First-principles data

Formula; Space group; System; Functional; Result
Ag2BGaSSe3; #1; +2% biaxial strain in the (001) plane, other dimensions held; DFT (r2SCAN); "lowest optical phonon at the zone centre (negative if imaginary) 26.15 cm⁻¹; mean electronic relative permittivity 7.626; long-wavelength refractive index (mean over directions) 2.761"
CsF4O2OsRb; #8; -3% biaxial strain in the (001) plane; DFT (r2SCAN); "energy relative to the unstrained cell 5.638 meV/atom; mean in-plane stress, positive in tension -1.721 GPa"
Pb3S4; #55; -; DFT (r2SCAN); formation energy -0.46 eV/atom
ordered Cd0.5Zn0.5In2O4; #160; +0.8% biaxial strain in the (0001) plane; DFT-PBEsol; volume 13.3 Å³/atom